HSE06 predicts that the (C_O + Ge_Si) complex in low quartz (silica) (most favourable atomic arrangement for each defect charge) (remark: not checked against measurements) has a defect relaxation volume in charge state -1 at E_F = E_VBM of 12.0 Å³ and a relaxation volume for q = -1, E_F at the CBM of -4.8 Å³.
HSE06 gives the (W_Hf + Y_Hf) complex in monoclinic hafnium oxide (space group P21/c, no. 14) (most favourable atomic arrangement for each defect charge) (remark: not checked against measurements) a defect relaxation volume in charge state -1 at E_F = E_VBM of 4.3 Å³ and a relaxation volume for q = -1, E_F at the CBM of 4.2 Å³.